Calculated properties

* ZrN (Fm-3m), in tension along [100], other stresses relaxed: DFT-PBEsol (remark: the same calculation in r2SCAN missed its lab check; in r2SCAN an instability sets in before the peak) ideal tensile strength (first maximum of the true stress) 31.5 GPa
* Si-terminated (0001) surface of 4H-SiC with one hydrogen atom adsorbed on each terminal Si, Cl atom (in ClMoO2; bonded to Mo) of the adsorbed product of the step Si-H* + MoO2Cl2 → Si-MoO2Cl* + HCl, coverage = 1.02/nm2: r²SCAN on r²SCAN+rVV10 geometries (remark: the product may have lower forms) initial-state Bader charge of Cl (no core hole) -0.50 e, net Bader charge of the core-ionized chlorine atom, core-hole charge included 0.12 e, core-hole-induced increase in the adsorbate's Bader electron count (overestimates CT) 0.35
* HBr* on W(110): r²SCAN+rVV10//rev-vdW-DF2 (remark: the same calculation in rev-vdW-DF2 missed its lab check) Ead (negative = bound) -0.53 eV
* Ni(CO)4 on the mixed aluminum/nickel-terminated NiAl (110) surface: rev-vdW-DF2 shortest bond from adsorbate Ni to surface Ni 2.67 Å, shortest C-Ni distance (adsorbate C, surface Ni) 1.80 Å, shortest C-Al distance (adsorbate C, surface Al) 2.35 Å, shortest O-Al distance (adsorbate O, surface Al) 2.11 Å, longest Ni–C bond in the adsorbed species 1.98 Å, longest C–O bond in the adsorbed species 1.23 Å
* gas-phase reaction Si(GeH3)Cl3 → SiCl3 + GeH3: a collision-limit estimate on CCSD(T)//PBE0-D3(BJ) (remark: not checked against measurements) log10 of the upper-bound first-order rate constant (s⁻¹) in the high-pressure limit at 200 °C -15.9, log10 of the upper-bound first-order rate constant (s⁻¹) in the high-pressure limit at 300 °C -9.9, log10 of the upper-bound first-order rate constant (s⁻¹) in the high-pressure limit at 400 °C -5.7
* gas-phase EI fragmentation Ag(NH3) + e⁻ → [NH3]⁺ + Ag + 2e⁻: PBE0-D3(BJ)//ωB97X-D3(BJ) (remark: not checked against measurements) 0 K thermochemical threshold energy 10.26 eV
* the reaction Al(Me-amd)Cl2* → Al(Me-amd)Cl* + Cl* on Al/Rh-terminated RhAl(110), Me-amd: N,N'-dimethylacetamidinate: r²SCAN+rVV10//rev-vdW-DF2 (remark: the same calculation in rev-vdW-DF2 missed its lab check) forward activation barrier from the adsorbed reactant 0.04 eV, transition-state energy relative to the gas-phase reactant -2.02 eV
* gaseous BMe(NH3)⁺, doublet, cation of: ammine(methyl)boron: ωB97X-D3(BJ) Hirshfeld partial charge on boron 0.29 e, Hirshfeld fragment charge of the CH3 ligand 0.10 e, net Hirshfeld charge on coordinated NH₃ 0.61 e, spin population (Hirshfeld) of the boron atom 0.78, Hirshfeld spin population on CH₃ 0.11, Hirshfeld spin population ρs(NH₃) 0.12
* In-Ga-Zn oxide (amorphous, 2:2:1 metal atomic ratio), Zn atom (bonded to 3 O at 1.90 to 2.00 Å), no defects, quench #7: DFT-r2SCAN (remark: such values missed their lab check; a learned potential made the glass) zinc-67 quadrupolar coupling C_Q 39.3 MHz, quadrupolar asymmetry parameter ηQ 0.65
* gas-phase reaction HfCl3(OSiMe3) → HfCl3 + OSiMe3: CCSD(T)//PBE0-D3(BJ) (remark: not checked against measurements) ΔH_diss(298 K) of the bond 604.0 kJ/mol
* first transition state in the aqueous cleavage of the Ta-O bond of TaO(OH)2-OTaO(OH)2 (a cluster model of Ta2O5) by acetic acid, 3 further explicit waters, etchant at 1 mol/L, a path on which the metal first binds the new group; at this point: Ta-O forms: B3LYP-D4/C-PCM Ta(central)–O(leaving) bond length 1.923 Å, imaginary frequency magnitude 34 1/cm, forming Ta–O bond distance 3.224 Å, angle between the incoming and leaving groups at the reaction center 70 degrees
* amorphous AlN, one Ar atom, at one cell's bottleneck, in a ring of 5 Al and 5 N atoms, centred 1.34 Å from the nearest atom of the undisturbed glass, closest contact Ar to Al 2.21 Å: r²SCAN+rVV10 (remark: a learned potential made the glass; bonds of the glass change; a lower path may be missing) jump length across the barrier 3.4 Å, largest net host-atom displacement for the hop across the barrier 0.9 Å, migration energy Em for that individual jump from its shallower side, computed with coarser settings 1.74 eV, energy barrier for that single jump from its lower-energy side at coarser settings 1.95 eV
* orthorhombic Zn2Sr (Imma, no. 74), r2SCAN-relaxed structure, a < c < b: DFT-r2SCAN G/A (ballistic) across (111) 0.376 ×10¹⁵ S/m²
* α-cristobalite SiO2(101) with 4.9 Si-CH3 per nm²: HSE06//r²SCAN+rVV10 (remark: a thin slab's edges, which may be those of its other face) VBM energy with respect to the vacuum level -8.12 eV
* gaseous TiI, name: titanium monoiodide: ωB97X-D3(BJ) Ti–I distance 2.602 Å
* a regular O atom near the interface of amorphous HfO2 on amorphous InGaZnO4, 1.4 Å into the amorphous InGaZnO4 from interface 1, total charge +1, reaction: O-H → H on another O, sought towards the channel's middle: DFT-r2SCAN (remark: one path at one site in one model; the products have a lower arrangement; only H's modes are counted, with one too many at the saddle; not checked against measurements) ΔZPE of the forward barrier for H -0.098 eV, ZPE(TS) − ZPE(initial state), D isotope -0.069 eV, ZPVE correction to the reverse reaction barrier with H -0.063 eV, zero-point energy correction to the reverse barrier for deuterium -0.045 eV, reaction-energy shift from zero-point motion for ¹H -0.035 eV, ZPE correction to the reaction energy (D) -0.025 eV